Computed values

α-cristobalite SiO2(101) slab bearing 4.9 single silanols (≡Si-OH) per square nanometer of surface, band of the O-H stretch of hydrogen-bonded OH bonded to Si (the lower in wavenumber of 2 such; one mode per cell) at the reacting site after the step O-H* + Hf(OMe)4 → O-Hf(OMe)3* + MeOH, cell area 1.6 nm² by PBEsol (remark: not checked against measurements; the product may have lower forms; rough, from few k-points) -> in-plane IR intensity per cell (x + y) 1800 km/mol
hydroxylated monoclinic HfO2(-111), with 2.3 terminal OH and 2.3 bridging OH per nm², band of the O-H stretch of hydrogen-bonded OH bonded to two Hf (2 modes per cell) at the reacting site before the step O-H* + WF6 → O-WF5* + HF, 1.3 nm² cell by r²SCAN+rVV10 (remark: not checked against measurements) -> IR band intensity per simulation cell (electric field along the surface normal) 75 km/mol
germanium (100)-(2×1) surface with one OH group and one hydrogen atom per dimer and the groups lined up on one side of the row, band of the bend of OH bonded to Ge (the higher in wavenumber of 2 such; one mode per cell) at the reacting site after the step O-H* + HfCl4 → O-HfCl3* + HCl, cell area 1.3 nm² by PBEsol (remark: not checked against measurements; the product may have lower forms) -> IR band intensity per simulation cell (electric field along the surface normal) 29 km/mol
β-Si3N4(0001) functionalized with NH2 at 6.0/nm² and NH at 6.0/nm², band of the antisymmetric Mo-Cl stretch of Cl bonded to Mo (mixed with the skeletal bend at Mo bonded to four Cl and N; one mode per cell) at the reacting site before the step N-MoCl4* + NH3 → N-MoCl3(NH2)* + HCl (earlier: MoCl5 binds at N-H and loses Cl as HCl; one surface proton had also moved), cell area 1.5 nm² by r²SCAN+rVV10 (remark: not checked against measurements; less sure, as it couples to atoms that were held) -> IR band intensity per simulation cell (electric field along the surface normal) 0.1 km/mol
Si(110) covered with hydrogen except at the reacting site, band of the antisymmetric stretch of H bonded to two Si (one mode per cell) at the reacting site after the step Si2H5* → SiH* + SiH4(g) (at two bonded surface atoms (Si-Si2H5 and Si-H)), cell area 1.3 nm² by r²SCAN+rVV10 (remark: not checked against measurements; this method's intensities are noisy on Si and Ge, and weak ones by twofold or more; the product may have lower forms) -> IR band intensity per simulation cell (electric field along the surface normal) 15 km/mol
hydroxylated α-Al2O3(0001), with 15.3 bridging OH per nm², band of the C-H stretch of CH3 bonded to O (one mode per cell) at the reacting site after the step O-H* + Hf(MeCp)2Me(OMe) → O-Hf(MeCp)2(OMe)* + CH4, 1.4 nm² cell by PBEsol (remark: not checked against measurements; the product may have lower forms) -> IR band intensity per simulation cell (electric field along the surface normal) 18 km/mol
hydroxylated bixbyite In2O3(111) surface with 3.4 bridging OH/nm², band of the bend of OH bonded to three In (the higher in wavenumber of 2 such; 3 modes per cell) at the reacting site before the step O-H* + HfCl4 → O-HfCl3* + HCl, cell area 1.8 nm² by PBEsol (remark: not checked against measurements) -> IR band intensity per simulation cell (electric field along the surface normal) 0.4 km/mol